Calculated properties

| Crystal | Symmetry | Case | Theory | Remark | Result |
|---|---|---|---|---|---|
| Nb3Cr5 | Im-3m | - | r²SCAN | - | calculated band gap 0.00 eV |
| LaFCl2 | P63/mmc | (0001) in-plane biaxial strain of +1.6% | r2SCAN+D3(BJ) | - | energy relative to the unstrained cell 5.513 meV/atom; mean in-plane stress, positive in tension 2.428 GPa |
| Fe6BGe2 | P-62m | - | GGA-PBEsol | - | density of states within about 0.2 eV of the Fermi level 0.550 states/eV per atom; spin polarisation near the Fermi level -36.23 %; shear modulus (Hill average) 88.83 GPa; Young's modulus (Hill average) 232.0 GPa; elastic constant C11 318.1 GPa; elastic constant C12 169.2 GPa |
| BaLa2Co | R-3m | - | GGA-PBEsol | without LO-TO splitting | highest zone-center phonon frequency 150 cm⁻¹ |
| IrPdGe | P4/nmm | (100) in-plane biaxial strain of +2% | PET-OMAD-S (machine-learned potential) | - | volume 15.6 Å³ per atom |
| FeCo4Cu3 | Pmmm | (100) in-plane biaxial strain of +2% | GGA-PBEsol | - | longest distance from Fe to its first shell of neighbours 2.535 Å; strain normal to the (100) plane -2.790 % |
| ZrRuSb | P31m | - | PET-OMat-S (machine-learned potential) | - | bulk modulus 136 GPa |
| BaMgAg | P4/nmm | - | WC | - | volume 30.2 Å³ per atom |